Simulation summary

Compound	Case	Functional	C Bader charge (ground state) [e]	Final-state partial charge on C from Bader analysis, including the charge of the core hole [e]	Adsorbate Bader electron gain in the core-hole state (overstates charge transfer)
(101) surface of α-cristobalite SiO₂ with a single-silanol density of 4.9 nm⁻²	C atom (in a molecule with no bond to the surface; bonded to 2 H and 2 C; C-C 1.53 Å) of intact adsorbed BuPO3H2, adsorbate coverage of 0.61 per nm²	r2SCAN on r2SCAN+rVV10 geometries	0.05	-1.08	0.05